DFT results

mercuric chromate [Pnma], (100) facet
functional: r2SCAN
energy change upon NH$_{3}$ adsorption on a metal or metalloid ion: -0.75 eV

titanium(III) oxide [Immm], (103) facet, on: cation
functional: r2SCAN+U
energy change upon NH$_{3}$ adsorption on a metal or metalloid ion: -1.05 eV

pyrochlore tungsten trioxide, (100) facet, on: cation
functional: r2SCAN+U
energy change upon NH$_{3}$ adsorption on a metal or metalloid ion: -1.87 eV

CuZnNiTeO$_{6}$ [Ibca], (001) facet, on: cation
functional: r2SCAN
energy change upon NH$_{3}$ adsorption on a metal or metalloid ion: -1.59 eV

MnTi$_{2}$O$_{6}$ [P4$_{2}$/mnm], (110) facet, on: cation, u: Mn 0
functional: r2SCAN+U with 0 eV on Mn
energy change upon NH$_{3}$ adsorption on a metal or metalloid ion: -1.89 eV

Ag$_{2}$Ni$_{3}$O$_{6}$ [C2/m], (001) facet, on: cation
functional: r2SCAN+U
energy change upon NH$_{3}$ adsorption on a metal or metalloid ion: -1.12 eV